Simulation summary

[r²SCAN+rVV10] OH-terminated m-ZrO2(-111) (4.5 bridging OH nm⁻²), Si atom (bonded to 2 H and 2 N, and to O of the surface) of intact adsorbed SiH2(NEt2)2, at a coverage of 0.75/nm² (remark: a bond of the surface opens): shortest bond length Si-H = 1.59 Å, longest bond length Si-H = 1.60 Å, shortest bond length Si-N = 1.76 Å, longest bond length Si-N = 1.80 Å, bond length Si-O (to the surface) = 1.71 Å, height above the adsorbate-free surface's top heavy atom = 0.6 Å
[r²SCAN+rVV10] La2O3(0001) (hexagonal phase, clean surface), Si atom (in ClH2Si; bonded to 2 H and Cl, and to O of the surface) of reacted SiH2Cl2 (split into ClH2Si (on La and O) and Cl (on La)), at a coverage of 0.83/nm² (remark: other products may be lower): shortest bond length Si-H = 1.47 Å, longest bond length Si-H = 1.48 Å, bond length Si-Cl = 2.11 Å, bond length Si-O (to the surface) = 1.63 Å, height above the adsorbate-free surface's top heavy atom = 2.2 Å
[r²SCAN+rVV10] amorphous Al2O3 with 7.2 OH per nm², Si atom (bonded to 2 H and 2 N) of intact adsorbed SiH2(NEt2)2, coverage 0.45 per nm² (remark: one small patch, and a learned potential made the glass; the surface is metastable, as it has a lower form): shortest bond length Si-H = 1.47 Å, longest bond length Si-H = 1.48 Å, shortest bond length Si-N = 1.71 Å, longest bond length Si-N = 1.82 Å, height above the adsorbate-free surface's top heavy atom = 0.2 Å
[r²SCAN+rVV10] (0001) surface of β-Si3N4 with NH2 and NH coverages of 6.0 and 6.0 nm⁻², Si atom (in a molecule with no bond to the surface; bonded to 2 H and 2 N) of intact adsorbed SiH2(NHtBu)2, at a coverage of 0.67/nm²: shortest bond length Si-H = 1.49 Å, longest bond length Si-H = 1.50 Å, bond length Si-N = 1.71 Å, height above the adsorbate-free surface's top heavy atom = 3.1 Å